Simulation summary

Compound  Symmetry  System  Theory  Remark  Result
Hf1 O1 Ti2  #65  -  r2SCAN  -  calculated VBM–CBM gap 0.00 eV
AuSb2F12  P-1  -  rVV10  doubtful: a missing or small moment may come from starting with too little spin, or none  near-Fermi-level density of states (DOS, window half-width ≈ 0.4 eV) 0.184 states/eV per atom
HfTaTi2Se8  Cm  neutral H interstitial, 36-atom cell  HSE06+D3(BJ)  -  near-Fermi-level density of states (DOS, window half-width ≈ 0.4 eV) 0.304 states/eV per atom
Mo3 S2 Te6 Ti1  #156  neutral sulfur-site vacancy (VS) (site 1 of 2), 36-atom host supercell, chemical potentials taken from the elemental phases  LDA  doubtful: it includes the strain energy of another functional's geometry  ΔEf 2.99 eV
ScGeTe  P4/nmm  -  r2SCAN+SOC  doubtful: it includes the strain energy of another functional's geometry  formation energy per atom -0.87 eV atom⁻¹
Ag3 Au1 Se2(101̄0)  #155  slab thickness = 6.3 Å  LDA  -  electron affinity 4.67 eV
As7 In8 Sb1  #115  titanium atom occupying an indium lattice site (TiIn) (next to 3 As and 1 Sb), sublattice concentration 1/16  r2SCANh  -  calculated energy gap between occupied and unoccupied states 0.625 eV; net spin magnetisation per cell 1 μB; maximum local spin moment 0.911 μB
Ag1 C4 N3  #46  boron atom occupying a nitrogen lattice site (BN) (site 2 of 2), 16.7% B-doped  r2SCAN+D3(BJ)  -  cell parameter a 8.324 Å; average nearest-neighbor distance at the doped site 1.393 Å
Ag1 Y5  #123  -  r2SCAN  -  calculated VBM–CBM gap 0.00 eV
Ag2 Ca4 Sr1  #11  neutral calcium-site vacancy (VCa) (3-fold site), 28-atom simulation cell  HSE06  -  near-Fermi-level density of states (DOS, window half-width ≈ 0.4 eV) 0.691 states/eV per atom
Cu1 La8 Sn2(0 1 0)  #2  slab thickness = 6.4 Å  HSE06  -  calculated VBM–CBM gap 0.00 eV
Al1 Ga5 Sr1  #99  -  r2SCAN  -  average volume per atom 21.1 Å³ per atom
ilmenite-type ZnGeO₃(101̄1)  -  slab thickness = 8.2 Å  HSE06  -  calculated VBM–CBM gap 3.58 eV
Ag1 Nb1 S2 Se1  #36  -  PBEsol  -  formation energy per atom -0.70 eV atom⁻¹
Ir2Si  Fm-3m  (110) surface, 11.9 Å film  HSEsol  -  calculated VBM–CBM gap 0.00 eV
Ga1 Ge2 Ni2(1 0 0)  #59  slab thickness = 4.0 Å  HSE06  doubtful  WF 4.61 eV